First-principles data

Calculations on orthorhombic Sc2Se2S (Immm) with HSE06 yield a theoretical band gap Eg of 1.2 eV.
Calculations on Cu5Si (R32) (on the lattice of Cu5Ge) with r2SCAN yield a theoretical band gap Eg of 0.0 eV.
With HSE06, we obtain for rhombohedral CdGa4Bi4O (R3m) a theoretical band gap Eg of 0.0 eV.
Calculations on orthorhombic SiH3I (Pmn21) with HSE12s yield a theoretical band gap Eg of 4.8 eV.